DFT results

crystal; space group; theory; remark; formation energy [eV per atom]
AlGa₃BAs₅; R3m; DFT-r2SCAN; -; -0.3
Cs₃AsO₂S₂; Imm2; DFT-r2SCAN; -; -1.4
Mo10Si6C; P-31m; DFT-PBEsol; -; -0.4
Ga₃PAs₂; I-4m2; DFT (LDA); -; -0.3
Pb₂BaRb₂Te₄; C2/m; AM05; doubtful: it includes the strain energy of another functional's geometry; -0.9
BiCuCa; P6₃mc; DFT-r2SCAN; doubtful: it relaxed to a cell whose proportions differ from the given one's by over 8%; -0.6
Al₆Ni₄RhIr; I4mm; DFT-PBEsol; -; -0.8
Ga3PBi2; P4/mmm; SCAN; doubtful: it includes the strain energy of another functional's geometry; 0.3
Mg₄CsSbAs₂; P4/mmm; DFT-HSE06; -; -0.7
AlTlMgTe₄; I-4; DFT-PBEsol; -; -0.4
Mo₂PbCaO₈; I-4; DFT (LDA); doubtful: it includes the strain energy of another functional's geometry; -2.5
Gd2Zn2Cu; C2/m; PET-OMat-S (machine-learned potential); -; -0.3